We ran scalar-relativistic ωB97M-V on an isolated O⁰–Ca⁰ atom pair (spin-polarized (unrestricted), lowest state found) (remark: unlike r2SCAN's) and found that its 2M_S at R = 0.4 Å is 2 and its 2M_S at R = 0.45 Å is 2.
We ran scalar-relativistic PBE0 on an isolated Mn⁰–Sr⁰ atom pair (spin-polarized (unrestricted), lowest state found) (remark: unlike r2SCAN's) and found that its 2M_S at R = 1.5 Å is 3 and its 2M_S at R = 2.4 Å is 5.
We ran scalar-relativistic r2SCAN on an isolated Mg⁰–Ca⁰ atom pair (spin-polarized (unrestricted), lowest state found) and found that its 2M_S at R = 0.125 Å is 2, its 2M_S at R = 0.15 Å is 2, its 2M_S at R = 0.25 Å is 0.00, its 2M_S at R = 0.3 Å is 0.00, its 2M_S at R = 0.35 Å is 0.00 and its 2M_S at R = 0.4 Å is 0.00.
We ran scalar-relativistic MP2 on an isolated Ti⁰–Ge⁰ atom pair (spin-polarized (unrestricted), lowest state found) (remark: unlike r2SCAN's) and found that its 2M_S at R = 1.1 Å is 0.00, its 2M_S at R = 1.2 Å is 0.00 and its 2M_S at R = 2 Å is 0.00.
When an isolated Be⁰–Xe⁰ atom pair (spin-polarized (unrestricted), lowest state found) is calculated with scalar-relativistic r2SCAN, the 2M_S at R = 1.5 Å is 0.00, the 2M_S at R = 1.6 Å is 2, the 2M_S at R = 1.8 Å is 0.00, the 2M_S at R = 2 Å is 0.00, the 2M_S at R = 2.2 Å is 0.00 and the 2M_S at R = 2.4 Å is 0.00.
We ran scalar-relativistic ωB97M-V on an isolated Mg⁰–Ir⁰ atom pair (spin-polarized (unrestricted), lowest state found) (remark: unlike r2SCAN's) and found that its 2M_S at R = 0.7 Å is 3 and its 2M_S at R = 2.2 Å is 1.
We ran scalar-relativistic MP2 on an isolated Y⁰–Cs⁰ atom pair (spin-polarized (unrestricted), lowest state found) (remark: unlike r2SCAN's) and found that its 2M_S at R = 0.6 Å is 2, its 2M_S at R = 1.1 Å is 0.00, its 2M_S at R = 1.3 Å is 0.00, its 2M_S at R = 1.4 Å is 2, its 2M_S at R = 1.5 Å is 2 and its 2M_S at R = 1.6 Å is 2.
When an isolated pair of neutral Ir atoms (lowest electronic state found, spin-unrestricted) is calculated with scalar-relativistic MP2 (remark: unlike r2SCAN's), the 2M_S at R = 1.8 Å is 0.00.
When an isolated Cl⁰–La⁰ atom pair (spin-polarized (unrestricted), lowest state found) is calculated with scalar-relativistic CCSD(T) (remark: unlike r2SCAN's), the 2M_S at R = 2.2 Å is 0.00.
When an isolated Ni⁰–Ga⁰ atom pair (spin-polarized (unrestricted), lowest state found) is calculated with scalar-relativistic MP2 (remark: unlike r2SCAN's), the 2M_S at R = 0.25 Å is 3.
When an isolated K⁰–V⁰ atom pair (spin-polarized (unrestricted), lowest state found) is calculated with scalar-relativistic r2SCAN, the 2M_S at R = 1.1 Å is 4, the 2M_S at R = 1.2 Å is 4, the 2M_S at R = 1.3 Å is 4, the 2M_S at R = 1.4 Å is 4, the 2M_S at R = 1.5 Å is 4 and the 2M_S at R = 1.6 Å is 4.
We ran scalar-relativistic r2SCAN on an isolated Ru⁰–Sb⁰ atom pair (spin-polarized (unrestricted), lowest state found) and found that its 2M_S at R = 0.35 Å is 1, its 2M_S at R = 0.4 Å is 3, its 2M_S at R = 0.45 Å is 3, its 2M_S at R = 0.5 Å is 5, its 2M_S at R = 0.6 Å is 3 and its 2M_S at R = 0.7 Å is 1.
We ran scalar-relativistic ωB97M-V on an isolated B⁰–W⁰ atom pair (spin-polarized (unrestricted), lowest state found) (remark: unlike r2SCAN's) and found that its 2M_S at R = 1.2 Å is 1.
We ran scalar-relativistic CCSD(T) on an isolated Al⁰–Ir⁰ atom pair (spin-polarized (unrestricted), lowest state found) (remark: unlike r2SCAN's) and found that its 2M_S at R = 0.6 Å is 0.00 and its 2M_S at R = 1.6 Å is 0.00.
When an isolated Al⁰–Tc⁰ atom pair (spin-polarized (unrestricted), lowest state found) is calculated with scalar-relativistic CCSD(T) (remark: less sure, as one determinant describes the pair poorly; unlike r2SCAN's), the 2M_S at R = 1.5 Å is 2.
When an isolated C⁰–Lu⁰ atom pair (spin-polarized (unrestricted), lowest state found) is calculated with scalar-relativistic CCSD(T) (remark: unlike r2SCAN's), the 2M_S at R = 0.25 Å is 3.
We ran scalar-relativistic r2SCAN on an isolated pair of neutral He and Cd atoms (lowest electronic state found, spin-unrestricted) and found that its 2M_S at R = 1.3 Å is 0.00, its 2M_S at R = 1.4 Å is 0.00, its 2M_S at R = 1.5 Å is 0.00, its 2M_S at R = 1.6 Å is 0.00, its 2M_S at R = 1.8 Å is 0.00 and its 2M_S at R = 2 Å is 0.00.
When an isolated Be⁰–V⁰ atom pair (spin-polarized (unrestricted), lowest state found) is calculated with scalar-relativistic r2SCAN, the 2M_S at R = 0.8 Å is 1, the 2M_S at R = 0.9 Å is 1, the 2M_S at R = 1 Å is 1, the 2M_S at R = 1.1 Å is 1, the 2M_S at R = 1.2 Å is 1 and the 2M_S at R = 1.3 Å is 3.
We ran scalar-relativistic Hartree-Fock on an isolated pair of neutral Cs and Os atoms (lowest electronic state found, spin-unrestricted) (remark: unlike r2SCAN's) and found that its 2M_S at R = 2 Å is 3.
We ran scalar-relativistic r2SCAN on an isolated pair of neutral Ag and Bi atoms (lowest electronic state found, spin-unrestricted) and found that its 2M_S at R = 1.5 Å is 2, its 2M_S at R = 1.6 Å is 2, its 2M_S at R = 1.8 Å is 2, its 2M_S at R = 2 Å is 2, its 2M_S at R = 2.2 Å is 2 and its 2M_S at R = 2.4 Å is 2.
We ran scalar-relativistic r2SCAN on an isolated O⁰–Nb⁰ atom pair (spin-polarized (unrestricted), lowest state found) and found that its 2M_S at R = 0.45 Å is 1, its 2M_S at R = 0.5 Å is 1, its 2M_S at R = 0.6 Å is 1, its 2M_S at R = 0.7 Å is 1, its 2M_S at R = 0.8 Å is 3 and its 2M_S at R = 0.9 Å is 3.
We ran scalar-relativistic ωB97M-V on an isolated pair of neutral Al and Ti atoms (lowest electronic state found, spin-unrestricted) (remark: unlike r2SCAN's) and found that its 2M_S at R = 0.8 Å is 1 and its 2M_S at R = 1.8 Å is 1.
We ran scalar-relativistic r2SCAN on an isolated pair of neutral Sc and I atoms (lowest electronic state found, spin-unrestricted) and found that its 2M_S at R = 0.9 Å is 0.00, its 2M_S at R = 1 Å is 0.00, its 2M_S at R = 1.1 Å is 4, its 2M_S at R = 1.2 Å is 4, its 2M_S at R = 1.3 Å is 2 and its 2M_S at R = 1.4 Å is 2.
When an isolated As⁰–Rh⁰ atom pair (spin-polarized (unrestricted), lowest state found) is calculated with scalar-relativistic Hartree-Fock (remark: unlike r2SCAN's), the 2M_S at R = 2 Å is 4.
When an isolated pair of neutral Ag and Hf atoms (lowest electronic state found, spin-unrestricted) is calculated with scalar-relativistic Hartree-Fock (remark: unlike r2SCAN's), the 2M_S at R = 1.3 Å is 5 and the 2M_S at R = 2.4 Å is 3.
We ran scalar-relativistic ωB97M-V on an isolated pair of neutral Hf and Re atoms (lowest electronic state found, spin-unrestricted) (remark: unlike r2SCAN's) and found that its 2M_S at R = 0.45 Å is 3, its 2M_S at R = 0.5 Å is 3 and its 2M_S at R = 2 Å is 3.
We ran scalar-relativistic r2SCAN on an isolated Ti⁰–Te⁰ atom pair (spin-polarized (unrestricted), lowest state found) and found that its 2M_S at R = 1.3 Å is 4, its 2M_S at R = 1.4 Å is 4, its 2M_S at R = 1.5 Å is 2, its 2M_S at R = 1.6 Å is 2, its 2M_S at R = 1.8 Å is 2 and its 2M_S at R = 2 Å is 2.
When an isolated Mn⁰–Cd⁰ atom pair (spin-polarized (unrestricted), lowest state found) is calculated with scalar-relativistic r2SCAN, the 2M_S at R = 0.35 Å is 1, the 2M_S at R = 0.4 Å is 1, the 2M_S at R = 0.45 Å is 1, the 2M_S at R = 0.5 Å is 3, the 2M_S at R = 0.6 Å is 3 and the 2M_S at R = 0.7 Å is 3.
When an isolated He⁰–Ge⁰ atom pair (spin-polarized (unrestricted), lowest state found) is calculated with scalar-relativistic r2SCAN, the 2M_S at R = 0.7 Å is 2, the 2M_S at R = 0.8 Å is 2, the 2M_S at R = 0.9 Å is 2, the 2M_S at R = 1 Å is 2, the 2M_S at R = 1.1 Å is 2 and the 2M_S at R = 1.2 Å is 2.
We ran scalar-relativistic LDA on an isolated Mn⁰–Hg⁰ atom pair (spin-polarized (unrestricted), lowest state found) (remark: unlike r2SCAN's) and found that its 2M_S at R = 0.6 Å is 1, its 2M_S at R = 0.7 Å is 1, its 2M_S at R = 0.8 Å is 1, its 2M_S at R = 0.9 Å is 1, its 2M_S at R = 1.3 Å is 3 and its 2M_S at R = 1.4 Å is 3.
We ran scalar-relativistic CCSD(T) on an isolated Ca⁰–Zr⁰ atom pair (spin-polarized (unrestricted), lowest state found) (remark: less sure, as one determinant describes the pair poorly; unlike r2SCAN's) and found that its 2M_S at R = 2.2 Å is 0.00.
We ran scalar-relativistic LDA on an isolated Li⁰–Ar⁰ atom pair (spin-polarized (unrestricted), lowest state found) (remark: unlike r2SCAN's) and found that its 2M_S at R = 0.05 Å is 1 and its 2M_S at R = 0.125 Å is 1.